| compound | symmetry | theory | result |
|---|---|---|---|
| CoSrLi2O4 | I-42m, no. 121 | r²SCAN+U | d_NN(Co–O) 1.80 Å; d_NN(Li–O) 2.01 Å; d_NN(Sr–O) 2.50 Å |
| Cr2Ni5Rh2 | C2/m | r2SCAN | d_NN(Cr–Ni) 2.50 Å; distance between nearest nickel atoms 2.51 Å; d_NN(Ni–Rh) 2.51 Å |
| MgCaSi | P4/nmm, no. 129 | r2SCAN | d_NN(Mg–Si) 2.76 Å; d_NN(Ca–Si) 3.09 Å |
| Ga5Mg | C2/m, no. 12 | r2SCAN | distance between nearest gallium atoms 2.65 Å; d_NN(Mg–Ga) 2.85 Å |
| β-Mo2NdRbO8 | - | r2SCAN | d_NN(Mo–O) 1.72 Å; d_NN(Nd–O) 2.38 Å; d_NN(Rb–O) 2.85 Å |
| UOCl2 | Pbam, no. 55 | r²SCAN+U | d_NN(U–O) 2.17 Å; d_NN(U–Cl) 2.76 Å; d_NN(O–Cl) 2.83 Å |
| Nb2Pd8Pt | C2/m | r2SCAN | d_NN(Nb–Pd) 2.73 Å; distance between nearest palladium atoms 2.74 Å; d_NN(Pd–Pt) 2.74 Å |
| MnCoAg2Cl6 | R3, no. 146 | r²SCAN+U | d_NN(Co–Cl) 2.45 Å; d_NN(Mn–Cl) 2.53 Å; d_NN(Ag–Cl) 2.59 Å |
| GaAgBa2Se5 | Cmc21, no. 36 | r²SCAN+rVV10 | d_NN(Ga–Se) 2.37 Å; distance between nearest selenium atoms 2.45 Å; d_NN(Ag–Se) 2.76 Å; d_NN(Ba–Se) 3.18 Å |
| GaAu2Ag2 | Cmcm, no. 63 | r2SCAN | d_NN(Au–Ga) 2.56 Å; d_NN(Ag–Ga) 2.67 Å; distance between nearest silver atoms 2.82 Å |
| Al6AgBa | P4/mmm, no. 123 | r2SCAN | distance between nearest aluminum atoms 2.65 Å; d_NN(Ag–Al) 2.66 Å; d_NN(Ba–Al) 3.47 Å |
| CuCo5Ti4 | P4/mmm, no. 123 | r2SCAN | d_NN(Co–Cu) 2.50 Å; d_NN(Ti–Co) 2.51 Å |
| Ag2CoPdF6 | P-1 | r²SCAN+U | d_NN(Pd–F) 1.96 Å; d_NN(Co–F) 1.99 Å; d_NN(Ag–F) 2.34 Å |
| Cu2MnBr4 | I-42m | r²SCAN+U+rVV10 | d_NN(Cu–Br) 2.44 Å; d_NN(Mn–Br) 2.52 Å |
| Pu2Cs2F7 | Cmmm, no. 65 | r²SCAN+U | d_NN(Pu–F) 2.42 Å; d_NN(Cs–F) 2.87 Å |
| Pt4U3 | R-3, no. 148 | r2SCAN | distance between nearest platinum atoms 2.85 Å; d_NN(U–Pt) 2.85 Å |
| C4H8Cl2CoO2 | C2/c, no. 15 | r²SCAN+rVV10 | d_NN(H–C) 1.09 Å; d_NN(C–O) 1.44 Å; d_NN(Co–O) 2.12 Å; d_NN(Co–Cl) 2.40 Å |
| MgLiK2Cl5 | Cmc21, no. 36 | r²SCAN+rVV10 | d_NN(Li–Cl) 2.25 Å; d_NN(Mg–Cl) 2.42 Å; d_NN(K–Cl) 3.02 Å |
| LiCmSe2 | I41/amd, no. 141 | r2SCAN | Cm–Se nearest-neighbor distance 2.89 Å; d_NN(Li–Se) 2.89 Å |
| Mn5LaP3 | Cmcm, no. 63 | r2SCAN | d_NN(Mn–P) 2.33 Å; d_NN(La–P) 3.06 Å |
| AuRbI6 | P-1, no. 2 | r²SCAN+rVV10 | d_NN(Au–I) 2.65 Å; distance between nearest iodine atoms 2.81 Å; d_NN(Rb–I) 3.67 Å |
| Ag2AsPS4 | P1, no. 1 | r²SCAN+rVV10 | d_NN(P–S) 2.09 Å; d_NN(As–S) 2.21 Å; d_NN(Ag–S) 2.47 Å |
| Mo2Bi3YO12 | C2/c, no. 15 | r2SCAN | d_NN(Mo–O) 1.75 Å; d_NN(Bi–O) 2.13 Å; d_NN(Y–O) 2.22 Å |
| RbKGa3 | I4/mmm | r2SCAN | distance between nearest gallium atoms 2.53 Å; distance between nearest potassium atoms 3.24 Å; d_NN(Rb–Ga) 3.53 Å |